| Formula | System | Method | Remark | Result |
|---|---|---|---|---|
| the reaction CH3NC(CH2)O* → CH3NC(CH)O* + H* on Ru(10-11) | - | harmonic transition-state theory on RPBE//rev-vdW-DF2 | - | log10 of the forward rate constant in s⁻¹ at 200 °C 10.4; log10 of the forward rate constant in s⁻¹ at 300 °C 10.9; log10 of the forward rate constant in s⁻¹ at 400 °C 11.3; log10 of the reverse reaction rate per site in s⁻¹ at unit coverages and 300 °C 7.5 |
| aqueous conversion of [Cu(NH2OH)2(H2O)4]²⁺ (octahedral, doublet, ligand bound by 1 O on N and 1 amine N, protonated at O on N and amine N) to [Cu(NH2OH)2(H2O)3]²⁺ (square pyramidal, doublet, ligand bound by 2 amine N, protonated at O on N ×2) | balanced by liquid water; ligand, in any protonation state: hydroxylamine | PBE0-D3(BJ)/SMD//B3LYP-D4 with no outer waters | not checked against measurements | standard Gibbs free energy change at 25 °C 6.8 kJ mol⁻¹ |
| hexagonal gallium(III) nitride | Sb_N, charge +2, spin 1, about C1 symmetry, nucleus: Ga with 3 N at 1.91 Å and 1 Sb at 2.55 Å, 2.55 Å from the atom with the most spin | HSE06 | the ground state is unsure | CQ(⁶⁹Ga) 59.3 MHz; η 0.04; ∫(ρ↑ − ρ↓) dV over the atom's Voronoi cell 0.071 electrons; integrated s spin density inside the atomic PAW sphere -0.009 electrons; p-projected spin magnetization within the atom's PAW sphere 0.022 electrons; integrated d spin density inside the atomic PAW sphere 0.025 electrons |
| m-Hf0.5Zr0.5O2 (space group P21/c) with substitutional Al at 6.25% and Gd at 6.25% of cation sites plus charge-compensating vacancies at 3.12% of O sites | 0 GPa, Hf14Zr14Al2Gd2O62 quasirandom supercell, single configuration | r2SCAN | a more distorted form of the stress-free monoclinic phase is lower | ⟨ε^S⟩, static relative permittivity 18.8; lowest principal static dielectric constant at constant strain 16.1; intermediate principal static κ at fixed strain 19.3; largest principal static dielectric constant at fixed strain 21.1 |